DFT results

formula & symmetry & system & method & ionization potential [eV] \\
\hline
B-Ta₂O₅ & - & (001) facet, 10.7 Å film & r²SCAN-L & 8.4 \\
CdHg₄SSe₄ & I4̄m2 & (100) facet, 6.4 Å film & LDA & 5.5 \\